DFT results

ZrTa3C4 [C2/m] (-1.6% uniaxial strain along [100]) was studied in GGA-PBEsol, where its density of states within about 0.2 eV of the Fermi energy equals 0.295 states/eV per atom, its energy relative to the unstrained structure equals 4.151 meV per atom and its uniaxial stress (+ tensile, − compressive) equals -7.331 GPa.

BiTe [#225] ((001) in-plane biaxial strain of +0.75%) was studied in OFR2, where its calculated E_gap equals 0.00 eV.

Within GGA-PBEsol, Ru₂As₃N [#6] is found to have a formation energy per atom of -0.01 eV/atom.

Within r²SCAN, PbCd2S3 [C2/c] is found to have an atomic volume of 22.4 Å³ per atom.